TiN(111), with a full layer of O in the places of the next N, and H on one O in three, band of the symmetric C-H stretch of CH3 bonded to Si (3 modes per cell) at the reacting site after the step O-H* + SiMe3(NMe2) → O-SiMe3* + HNMe2, 0.9 nm² cell / r²SCAN+rVV10 (remark: such values missed their lab check in r2SCAN+rVV10; an idealized termination; the product may have lower forms) / harmonic wavenumber of the lowest mode in the band: 3010 cm-1 / highest harmonic frequency in the band: 3018 cm-1
a-InGaZnO (In:Ga:Zn = 1:3:2), 12 O atoms (those within 4 Å of the defect) at an O vacancy (charge +2; the missing O was bonded to 1 In, 1 Ga and 2 Zn; nearest metals Ga at 2.0 Å, Zn at 2.1 Å, Zn at 2.5 Å, In at 2.7 Å and Ga at 3.5 Å) / r2SCAN (remark: not checked against measurements; a learned potential made the glass; includes a lasting rearrangement of the glass; without the cell's charged background, about 0.2 eV higher per unit of positive charge) / average initial-state O 1s BE shift vs. the same atoms in the defect-free cell: 0.30 eV
amorphous Ga-Zn oxide (Ga:Zn = 2:1), Ga atom (bonded to 4 O; 3.83 Å from the defect) at interstitial H (charge -1; as H on metal; nearest metals Ga at 1.5 Å, Ga at 2.5 Å, Ga at 2.8 Å, Ga at 3.0 Å and Ga at 3.1 Å) / LAK on r²SCAN geometries (remark: such values missed their lab check; a learned potential made the glass; usually not the lowest form at this charge) / ⁷¹Ga quadrupolar coupling constant C_Q: 15.5 MHz
non-crystalline Ga$_{2}$O$_{3}$, O atom (bonded to 3 Ga at 1.79 to 1.98 Å), defect-free, quenched sample 6 / LAK on r²SCAN geometries (remark: such values missed their lab check; a learned potential made the glass) / NQCC C_Q for ¹⁷O: 4.71 MHz
rhombohedral perovskite lanthanum aluminate, vacancy–N defect pair (v$_{Al}$–N$_{O}$), in its lowest form at each charge / r2SCAN (remark: rough, as the host's stress is far from linear; the pair may not be bound; the supercell may bias an open shell's anisotropy; not checked against measurements) / change in formation energy per unit tensile biaxial strain in the (001) plane for charge state -3 with the Fermi level at the valence band maximum: -225 meV/% / strain derivative of the defect formation energy for uniaxial stress along [100] (tensile strain positive), charge state -3, E$_{F}$ at the VBM, minimum over defect orientations: -61 meV/% / strain coefficient of the formation energy (tension positive) for uniaxial loading along [100] with free lateral relaxation, most positive over orientations, charge -3, Fermi level at E$_{V}$: -33 meV/%
gallium nitride, Mn–Mg defect pair (Mn$_{Ga}$–Mg$_{Ga}$), charge +1, spin 1, about Cs symmetry, nucleus: Mn with 4 N at 1.76 to 1.82 Å, part of the defect and with the most spin / DD-PBE0 on HSE06 geometries (remark: transition-metal guests' couplings missed their lab check; the orbital term is left out, and may be large) / isotropic part of the manganese-55 hyperfine interaction: -77.9 MHz / ⁵⁵Mn anisotropic hyperfine coupling b (A∥ = a + 2b): 11.6 MHz
α-quartz SiO$_{2}$ (10$\bar{1}$0) slab, vicinal silanol coverage 7.6 nm⁻², etch step (*O)2SiF2 + HF(g) → (*O)SiF3 + *OH (HF breaking the Si-O back bond, with a neighbouring group of the surface as the proton's relay; once the site has reacted with 1 HF), 1.31 nm² cell / transition-state theory on HSE06-D3(BJ)//r²SCAN+rVV10 with a CCSD(T) cluster correction (remark: r2SCAN+rVV10 missed its lab check on barriers) / log₁₀[r(1 Torr, 250 °C)/s⁻¹] for reaction from the gas phase (r per free site): -6.0 / log₁₀[r(1 Torr, 600 °C)/s⁻¹] for reaction from the gas phase (r per free site): -2.9 / decadic logarithm of the barrier-crossing rate constant in s⁻¹ from the adsorbed state at 25 °C: -12.7 / decadic logarithm of the barrier-crossing rate constant in s⁻¹ from the adsorbed state at 250 °C: -2.2 / decadic logarithm of the barrier-crossing rate constant in s⁻¹ from the adsorbed state at 600 °C: 3.3
perovskite BaTiO3 with 1 Mg for Ti and 2 Nb for Ti in 8 formula units, lowest arrangement found, stress-free, space group Cm, pseudocubic axes a ≤ b ≤ c, single domain at 0 K and fixed strain / r²SCAN+rVV10 with PBEsol's Born charges and ε∞ (remark: this method missed its lab check; the cell is polar, so this may be a frozen ferroelectric's response) / mean static dielectric constant ε$_{0}$: 67.4 / static k-value in the a direction: 111 / static dielectric constant along b: 45.3 / zero-frequency relative permittivity for E ∥ c: 45.3
a-InGaZnO (In:Ga:Zn = 1:1:2), H atom (neighbours Ga at 1.51 Å (which has 3 O), Zn at 2.15 Å (4 O); nearest O at 2.14 and 2.47 Å) at an O vacancy with one H 3.4 Å away (charge 0; as H on metal; the missing O was bonded to 2 Ga and 1 Zn; the metals nearest to the vacant site are Ga at 1.3 Å, Ga at 2.0 Å, Zn at 2.6 Å, Zn at 3.1 Å and Zn at 3.4 Å) / r2SCAN (remark: not checked against measurements; a learned potential made the glass; this form is never the stable one in HSE06) / ¹H isotropic hyperfine coupling constant: 4.6 MHz / A$_{min}$(¹H) (hyperfine principal value of smallest magnitude): 3.1 MHz / middle eigenvalue of the ¹H hyperfine matrix (ordered by magnitude): 3.8 MHz / principal value of A(¹H) with the largest magnitude: 6.9 MHz
gallium arsenide, Si–O defect pair (Si$_{As}$–O$_{As}$), charge -1, spin 1/2, about C1 symmetry, nucleus: Ga with 4 As at 2.45 to 2.46 Å, 4.05 Å from the atom with the most spin, the lower in isotropic coupling's size of 2 such / r²SCAN on HSE06 geometries (remark: this charge is never the stable one) / N↑ − N↓ in the atom's Voronoi cell: 0.025 electrons
ZrO$_{2}$:(Mg,W) in the polar Pca2₁ phase, on 6.25% and 6.25% of cation sites respectively, stress-free, one quasi-random Zr28Mg2W2O64 cell, single domain, axis 1 the long one and 3 along the polarization as counted from fluorite / r²SCAN+rVV10 (remark: not checked against measurements) / elastic modulus C11: 328 GPa / elastic modulus C22: 366 GPa / elastic modulus C33: 360 GPa / elastic modulus C23: 117 GPa / elastic modulus C13: 91 GPa / elastic modulus C12: 125 GPa
HfO$_{2}$ + 6.25 at.% Gd (cation basis), orthorhombic Pbca, antipolar, with 1.56% of O sites empty to balance the dopant charge, clamped to the polar phase's (001) plane at -3% biaxial strain, in its own lowest orientation, one quasi-random Hf30Gd2O63 cell / HSE06 on r²SCAN+rVV10 geometries (remark: not checked against measurements; 4f levels left out) / calculated energy band gap (counting any defect levels): 5.5 eV
amorphous In-Ga-Zn oxide (In:Ga:Zn = 3:1:1), In atom (bonded to 5 O; to 6 O without the defect; 2.63 Å from the defect) at an O vacancy (charge 0; the missing O was bonded to 2 In and 2 Zn; nearest metals Zn at 1.4 Å, Zn at 1.5 Å, In at 2.4 Å, In at 2.6 Å and Zn at 3.6 Å) / r2SCAN (remark: such values missed their lab check, which had only other elements; a learned potential made the glass) / quadrupole coupling constant C_Q of ¹¹⁵In: 174 MHz / quadrupolar asymmetry: 0.43
single bismuth adatom on the fluorine-terminated (111) surface of silicon (one fluorine atom per top-layer atom) / transition-state theory on PBEsol (remark: the same calculation in r2SCAN+rVV10 missed its lab check on barriers; the adatom is metastable, as it's lower once it enters or rearranges the surface; an idealized termination; the prefactor is assumed, and may be tenfold off; only a scale, as the barrier is under 3 kT) / surface-diffusion hop rate per path, lowest-barrier direction, 25 °C: 5.3e+12 s⁻¹ / surface-diffusion hop rate per path, lowest-barrier direction, 100 °C: 6.9e+12 s⁻¹ / surface-diffusion hop rate per path, lowest-barrier direction, 250 °C: 1e+13 s⁻¹ / surface-diffusion hop rate per path, lowest-barrier direction, 400 °C: 1.3e+13 s⁻¹
nickel disilicide (Fm$\bar{3}$m, cubic), Sn diffusion via vacancies, on Si's site, paired with a vacancy of Si / PBEsol on r²SCAN geometries (remark: the same calculation in r2SCAN missed its lab check; an upper bound) / E$_{a}$ for diffusion at constant c$_{v}$: 0.87 eV
gallium phosphide, Si on the P site (Si$_{P}$), charge 0, spin 1/2, about Cs symmetry, nucleus: Ga with 3 P at 2.34 to 2.36 Å and 1 Si at 2.45 Å, 2.45 Å from the atom with the most spin / r²SCAN on HSE06 geometries (remark: probably depends on the cell's size; sensitive to the k-mesh) / N↑ − N↓ in the atom's Voronoi cell: 0.076 electrons